Simulation summary

According to optB88-vdW//r²SCAN+rVV10, the reaction HfCl4 → HfCl3* + Cl* on Cu(110) (clean surface) (1.08 nm² supercell) (remark: r2SCAN+rVV10 missed its lab check on barriers; the saddle may be that of another motion) has an activation barrier (from the adsorbed state) of 0.54 eV and a transition-state energy (relative to the separated reactants) of -1.21 eV.